DFT results

Within LDA+SOC, a 2D sheet of BiSbTe$_3$ is found to have a calculated energy band gap of 0.28 eV.
Within HSEsol, the (11-20) face of ScY$_2$AlO$_6$ (No. 187) (slab thickness = 7.1 Å) is found to have a valence band maximum below the vacuum level of 6.15 eV.
Within MACE-MPA-0 (machine-learned potential), ZnCdO$_2$ (No. 123) is found to have a θ$_D$ from the mean sound velocity of 393.3 K.
Within GGA-PBEsol, the (010) face of HfTaNbC$_3$ (No. 44) (slab thickness = 6.7 Å) is found to have a specific surface energy of 1.77 J/m².
A 2D sheet of O1-nickel(IV) oxide (N = 2 layers) was studied in DFT-LDA, where its electron affinity (EA) equals 7.36 eV.
The Cl$_{\mathrm{Br}}$ defect in a sheet of LiO$_4$Br (sublattice concentration 1/4) was studied in HSE, where its calculated largest E$_g$ near the Fermi energy equals 5.481 eV and its calculated energy of the lowest unoccupied state relative to the highest occupied state equals 5.481 eV.
KNa2TaNb2O9 (Pm) was studied in r²SCAN, where its mixing enthalpy with respect to Amm2 K$_3$TaNb$_2$O$_9$ and Amm2 Na$_3$TaNb$_2$O$_9$ equals 0.621 meV atom⁻¹.
Within MACE-MPA-0 (machine-learned potential), the (100) face of SrPd$_2$Ge$_2$ (No. 139) (slab thickness = 6.5 Å) is found to have a specific surface energy of 0.82 J/m².